DFT results

According to LAK on r2SCAN+rVV10 geometries, 2H-MoTe2 (P63/mmc) substitutionally doped with niobium to 5.4×10²⁰ cm⁻³ (4.17% of the molybdenum sites) (bulk layered structure, periodically repeated neutral impurities, r2SCAN+rVV10 lattice of the pure host, spin-orbit coupling not included) (remark: not checked against measurements) has a doped-to-undoped band velocity ratio at the Fermi surface, corrected for supercell band folding of 0.94, a spectral weight of the unfolded band at the Fermi surface of 81 %, a Nb contribution to the band at the Fermi level of 5.3 % and a replaced-atom character of the undoped band at the Fermi surface of 2.9 %.

At the HISS level, an O vacancy near the o-Hf0.5Zr0.5O2(100)/a-Al2O3 interface (1.3 Å into the amorphous Al2O3 from interface 1, total charge +1, reaction: H in the O vacancy → the vacancy + H on a nearby anion) (remark: one path at one site in one model; not checked against measurements) shows a forward reaction barrier of 2.44 eV, an Ea,rev of 0.12 eV and a reaction energy ΔEr (EFS − EIS) of 2.32 eV.

At the r2SCAN level, AlTi in No. 123 (L1₀, (111)[11-2] shear, other stresses relaxed) (remark: run without spin, though a magnetic state lies lower at the highest stress; past the first instability in r2SCAN) shows a smallest titanium–titanium separation at maximum stress between atoms that were neighbours at zero strain of 2.87 Å, a d_max(Ti–Ti) at peak stress over the neighbour pairs of the undeformed lattice of 3.10 Å, a smallest aluminum–aluminum separation at maximum stress between atoms that were neighbours at zero strain of 2.87 Å, a d_max(Al–Al) at peak stress over the neighbour pairs of the undeformed lattice of 3.10 Å, a min. Ti-Al distance at max. stress (neighbors defined at zero strain) of 2.77 Å and a longest Ti-Al distance at maximum stress among pairs that are neighbours in the undeformed lattice of 2.78 Å.

According to PBEsol, Pbca-ZrO2 (antipolar orthorhombic polymorph) (epitaxial constraint: polar phase (101), biaxial strain +1%, orientation chosen by lowest energy for this phase) (remark: not checked against measurements) has an energy relative to the polar orthorhombic Pca2_1 film of -7.6 meV per formula unit.

According to rev-vdW-DF2, the band of the C-C stretch of CH bonded to two C and Hf (the higher in wavenumber of 2 such; 2 modes per cell) at the reacting site before the step O-Hf(C5H5)(NMe2)(OH)* + H2O → O-Hf(C5H5)(OH)2* + HNMe2 (earlier: HfCp(NMe2)3 binds at O-H and loses NMe2 as HNMe2, then H2O replaces the grafted group's NMe2 with OH, releasing HNMe2) on OH-terminated α-cristobalite SiO2(101) with 4.9 single Si-OH groups per nm² (simulation cell of 1.6 nm²) (remark: not checked against measurements) has an infrared intensity per cell for polarization perpendicular to the surface of 0.0 km/mol.

According to HSE06, Si on Al's site next to a vacancy of Al in wurtzite AlN in P63mc (charge +1, spin 3/2, about C1 symmetry, nucleus: Al with 4 N at 1.87 to 1.89 Å, 1.88 Å from the atom with the most spin) (remark: the ground state is unsure; the isotropic part lacks core polarization) has an a_iso(²⁷Al) of -9.51 MHz and a ²⁷Al anisotropic hyperfine constant b (A∥ = a + 2b) of 0.39 MHz.

According to HSE06, C_i near the nitrided SiO2/4H-SiC(11-20) interface (depth 7.3 Å in 4H-SiC (interface 2), coordination 1C+2Si for q = +2, 1C+3Si for q = -2) (remark: one site in one model) has a total spin magnetic moment (q = 0) of 2 μ_B, a shortest interatomic distance from the C atom to a bonded neighbor, C, charge state 0 of 1.358 Å, a partial charge of the carbon atom from intrinsic atomic orbitals, charge state 0 of -0.61 e and a peak single-atom spin from Hirshfeld population analysis, on C, in the 0 charge state of 0.54 μ_B.

According to r2SCAN with HSE06 band edges, La_Al in ordered Ga0.75Al0.25P in No. 215 (ordered alloy, under the most favorable growth conditions for the defect, Δμ_La = -2.62 eV and Δμ_Al = -0.49 eV relative to the elemental phases) (remark: not converged with the cell's size; the defect may not keep this charge in a larger cell; not checked against measurements) has a defect formation energy of the -1 charge state for EF at the valence band edge of 5.75 eV and a defect formation energy of the -2 charge state for EF at the valence band edge of 8.56 eV.

According to RPBE//r2SCAN+rVV10, the reaction Hf* + 4 F* + TMEDA(g) → Hf vacancy + HfF4(TMEDA)(g) (TMEDA = tetramethylethylenediamine) at a top Hf atom (originally bonded to 6 F; already out on the surface, 6.3 Å from its lattice site) on HfO2(-111) (monoclinic, fluorinated surface, 18.3 F/nm²) (rebuilt surface, 1.31 nm² simulation cell) (remark: not checked against measurements; the surface has many rebuilt forms, and lower ones may exist; the surface is metastable, as it has a lower form) has an energy of the overall reaction per atom removed of -0.09 eV.

According to ωB97M-V/SMD//B3LYP-D4, the second intermediate in the aqueous cleavage of the Al-As bond of Al(OH)2(H2O)-AsH2 (a cluster model of AlAs) by H3PO4 (3 further explicit waters, etchant at 1 mol/L, a path on which the metal first binds the new group; at this point: with the bond whole and a new group other than water on the metal) has a WBI of the Al–As bond to the leaving group of 0.72, a central Al atomic charge (IAO) of 1.25 e and a q_IAO(leaving As) of -0.36 e.

At the PBEsol on rescaled r2SCAN geometries level, a pair of carbon and nitrogen interstitials in Co in No. 225 (pair at 4.97 Å in a cell of 108 lattice sites, no bridging host atoms, 6 Co in the first shell of C, 6 in that of N) (remark: not checked against measurements) shows a binding energy (positive for attraction) of -0.036 eV.

At the PW6B95-D3(BJ)//ωB97X-D3(BJ) level, the gas-phase formation of WOClF3 and TiCl3F from WOF4 and TiCl4 via ligand exchange (remark: not checked against measurements) shows a ΔrH(298 K) of 1.4 kJ mol⁻¹.

According to r2SCAN on PBEsol geometries, randomly placed Ag atoms on Ru sites in Ru in P63/mmc (6.2 per 100 lattice sites) has a DOS at EF of 0.80 states/(eV atom).

According to RPBE-D3//r2SCAN+rVV10, SiH(NMe2)3 adsorbed on Ge(100)-(2×1), with one OH and one H on each dimer, and every OH on the same side of the row (coverage 0.78 per nm², reacted: SiC6H20N3O (with OH from the surface, unbound), 1 Si-H bond opened and 1 N-H bond formed) (remark: not checked against measurements; other products may be lower) has a reactive chemisorption energy, gas-phase reference (negative = exothermic) of -1.39 eV.

According to LAK on r2SCAN geometries, the F-43m GaSb host with tellurium incorporated at 3.12% of the antimony lattice positions (5.5×10²⁰ cm⁻³) (neutral dopant repeated periodically, cell clamped at the dopant-free r2SCAN+rVV10 lattice, SO coupling ignored) (remark: the same calculation in HSE06 missed its lab check) has a calculated band-gap change ΔEg for jellium electron doping of the pure host to the same carrier concentration of -0.005 eV.

According to r2SCAN on HSE06 geometries, the O_N–N_B complex in h-BN in No. 194 (at the measured lattice, charge 0, spin 1/2, about Cs symmetry, nucleus: B with 3 N at 1.46 to 1.48 Å, 2.49 Å from the atom with the most spin, mean of 2 alike) has a boron-11 quadrupole coupling constant (QCC) of 3.43 MHz and a Voronoi spin population of the atom of 0.040 electrons.